Calculations on YAlN2 in No. 5 with PET-OMat-S (machine-learned potential) yield a volume of 14.1 Å³/atom.
Calculations on Ti6NbN7 in No. 166 (-0.75% [0001] uniaxial strain) with PET-MAD-S 1.6 (machine-learned potential) yield a volume of 9.7 Å³/atom.